Computed values

Formula	Space group	Case	Theory	Remark	Result
O_Si in NiSi2(111) (Si termination, depth 4.6 Å)	-	relaxed O position: off-site	r²SCAN+rVV10 on rescaled rev-vdW-DF2 geometries	the same calculation in rev-vdW-DF2 missed its lab check on pure metals	E_f(O_Si) referenced to H2O(g) − H2(g) and solid Si 1.74 eV
ZnS	F-43m	Mn_Zn at the (111) intrinsic stacking fault, charge state 0	r2SCAN	-	magnetic moment of Mn at the site nearest the fault plane 4.45 Bohr magnetons; local magnetic moment on Mn in the bulk-like region away from the fault 4.44 Bohr magnetons
amorphous InGaZnO4	-	O atom (bonded to 1 In and 2 Zn; 2.97 Å from the defect) at an O vacancy holding one H (charge -1; as H on metal; the missing O was bonded to 1 In, 1 Ga and 1 Zn; nearest metals In at 1.6 Å, Ga at 1.7 Å, Zn at 2.5 Å, Zn at 2.7 Å and Ga at 3.7 Å)	r2SCAN	not checked against measurements; a learned potential made the glass; metals trap two of the electrons, and in HSE06 such forms are almost never as stable as charge +1; without the cell's charged background, about 0.2 eV higher per unit of positive charge; with the core hole its sign may differ	initial-state oxygen 1s core-electron binding energy minus its mean value in the film without defects -0.35 eV; initial-state oxygen 1s core-electron binding energy minus that of the same atom without the defect -0.04 eV
fluorine substituting for oxygen in amorphous indium gallium zinc oxide (In:Ga:Zn = 3:1:1)	-	fourfold-coordinated O site, originally 1.86 Å from Ga, 2.06 Å from Zn, 2.34 and 2.48 Å from two In	HSE06 (relaxed in HSE06)	a learned potential made the glass; not checked against measurements; one site in one model	(−1/+1) defect level below the bottom of the conduction band -1.15 eV